Computed values

K2NaCdBr5 in Cmc21 by r²SCAN+rVV10 => volume 30.3 Å³/atom
RbCdSb in P4/nmm by r²SCAN+rVV10 => volume 33.5 Å³/atom
ScZr3O in Pm-3m by DFT-r2SCAN => volume 18.8 Å³/atom
VRhAu in Cmcm by DFT-r2SCAN => volume 15.0 Å³/atom
La6Ir2AuTe3 in C2/m by r²SCAN+rVV10 => volume 30.8 Å³/atom
Ca2La3Ge3 in P63/mcm by DFT-r2SCAN => volume 29.4 Å³/atom
CeOBr2 in P63/mmc by r²SCAN+rVV10 => volume 23.5 Å³/atom
Pt2AlO6 in Pnnm by DFT-r2SCAN => volume 10.4 Å³/atom